Computed values

α-cristobalite SiO2(101) with 4.9 single silanols per nm², etch step (*O)3Si(CH3) + OH(g) → (*O)3Si(CH2•) + H2O(g) (OH• taking H), 1.63 nm² cell by HSE06-D3(BJ)//r2SCAN+rVV10 with a ωB97M-V cluster correction (remark: r2SCAN+rVV10 missed its lab check on barriers; a barrierless path may exist; semilocal DFT tends to lower or remove radicals' barriers) → reaction barrier measured from the adsorbed initial state 0.12 eV, ΔE‡ measured from the separated reactants -0.32 eV, reverse activation barrier with respect to the adsorbed final state 0.93 eV, overall barrier height (greatest energy of any state above any preceding one, desorption steps included) 0.62 eV
dimerized Ge(100)-(2×1) with one terminal Ge-H bond per dimer atom, etch step (*Ge)2(*GeH)GeCl + HF(g) → (*Ge)2GeClF + *GeH2 (HF breaking the Ge-Ge dimer bond), cell area 1.28 nm² by HSE06-D3(BJ)//r2SCAN+rVV10 (remark: r2SCAN+rVV10 missed its lab check on barriers) → reaction barrier measured from the adsorbed initial state 1.59 eV, ΔE‡ measured from the separated reactants 1.27 eV, reverse barrier 1.56 eV
Si0.5Ge0.5(100)-(2×1), with one Cl on each dimer atom, etch step Cl(g) → Cl (on its neighbour Si), with the surface's Ge-Si parted (the first reaction of Cl• near the Ge-Si dimer bond of (*Si)2(*SiCl)GeCl), near the site: one Si atom starts bonded to Cl at 2.04, Ge at 2.38, Ge at 2.39, Ge at 2.46 Å, 1.22 nm² cell by r2SCAN+rVV10 (remark: this method missed its lab check on barriers; another bond may react more easily; no saddle was found; one random arrangement of the alloy; semilocal DFT tends to lower or remove radicals' barriers; the barrier from the intact adsorbed state is unknown) → Ea from the initial state of the path 0.00 eV
Si(111):H with one H per top Si, etch step (*Si)GeBr3 + Br(g) → *Si• + GeBr4(g) (Br• breaking the last Ge-Si back bond, from the Ge side), 1.15 nm² supercell by r2SCAN+rVV10 (remark: this method missed its lab check on barriers; a barrierless path may exist; semilocal DFT tends to lower or remove radicals' barriers) → reaction barrier with respect to the adsorbed reactant 0.48 eV, reverse barrier height referenced to the adsorbed products 0.96 eV, overall barrier height with desorption, max(Ej − Ei) for state j after state i 0.48 eV